Computed values

crystal & symmetry & system & method & remark & result \\
\hline
α-MoO$_3$ & No. 62 & Au$_{Mo}$ & r2SCAN+rVV10 & the spin is unsure & Au local moment for q = +1 (PAW sphere) 0.22 μ_B; Au local moment for q = 0 (PAW sphere) -0.04 μ_B; Au local moment for q = -4 (PAW sphere) 0.52 μ_B \\
alpha-BeO & - & Au$_{Be}$ & r2SCAN & the spin is unsure & Au local moment for q = 0 (PAW sphere) 0.50 μ_B \\